Task: estimate the TASK on r²SCAN geometries result for In2O3:I (Ia-3, 4.17% of O sites, [I] = 1.9×10²¹ cm⁻³) (periodic array of neutral dopants, at the undoped r2SCAN lattice, no spin-orbit coupling) (remark: not checked against measurements).
Answer: calculated centroid of the lowest in-gap impurity band above the VBM 0.19 eV, calculated onset of the lowest impurity band in the gap relative to E_VBM 0.11 eV, calculated top of the lowest impurity-state band in the gap above the valence band maximum 0.28 eV, lowest gap impurity band occupation 100 %, I character of the lowest in-gap impurity band 23 % and iodine-neighbour weight of the lowest impurity band in the gap 5 %

Q: What does HSE06 on r²SCAN geometries give for In2O3 (Ia-3) with Se on 4.17% of the O sites (1.9×10²¹ cm⁻³) (periodic array of neutral dopants, at the undoped r2SCAN lattice, no spin-orbit coupling) (remark: not checked against measurements)?
A: The calculated centroid of the lowest in-gap impurity band above the VBM is 0.47 eV, the calculated onset of the lowest impurity band in the gap relative to E_VBM is 0.32 eV, the calculated top of the lowest impurity-state band in the gap above the valence band maximum is 0.63 eV, the lowest gap impurity band occupation is 100 %, the Se character of the lowest in-gap impurity band is 29 % and the selenium-neighbour weight of the lowest impurity band in the gap is 10 %.